DFT results

HISS run on C on Si's site near the interface of SiO2 on 4H-SiC(1-100), 5.8 Å into the amorphous SiO2 from interface 1, at a site bonded to 4 O (remark: one site in one model; includes a wider rearrangement of the stack; not converged with the cell's size; its depth differs with its charge; the same calculation in HSE06 missed its lab check) finished: Hubbard U of the defect level, U_eff, with q = 0 as the middle charge state = 3.75 eV
TASK run on an O vacancy near the interface of orthorhombic HfO2(100) on amorphous SiO2, 4.5 Å into the orthorhombic HfO2 from interface 1, at a site bonded to 3 Hf (remark: one site in one model; a nearby site is lower; a lower state of another sort isn't counted; the same calculation in HSE06 missed its lab check) finished: Hubbard U of the defect level, U_eff, with q = +1 as the middle charge state = 0.62 eV